DFT results

LDA on r2SCAN+rVV10 geometries gives an unsupported (111) nanosheet comprising 3 cationic layers of orthorhombic Pca21-ZrO2 (polar c axis, 4 O replaced with F (2 F per O) on each face of a 46 Å² surface cell) (remark: not checked against measurements) a ΔE_bulk of the parent phase relative to the m-phase (P21/c) of 40.1 meV per cation. r2SCAN on r2SCAN+rVV10 geometries gives a free-standing (101) film of 4 cation layers cut from polar orthorhombic (Pca21) HfO2 (polar axis c, 1×2 cell, with 1 × (O²⁻ added on the positive face and O²⁻ taken off on the negative face) per 73 Å² cell) (remark: not checked against measurements) a ΔE_bulk of the parent phase relative to the m-phase (P21/c) of 61.7 meV per cation. HSE06 on r2SCAN+rVV10 geometries gives an unsupported (101) nanosheet comprising 6 cationic layers of orthorhombic Pca21-Hf0.5Zr0.5O2 (polar c axis, layer-by-layer Hf/Zr ordering, no adsorbates) (remark: not checked against measurements) a ΔE_bulk of the parent phase relative to the m-phase (P21/c) of 66.5 meV per cation and an E_vac at the face with positive polarisation charge referenced to E_vac at the face with negative polarisation charge of -0.98 eV.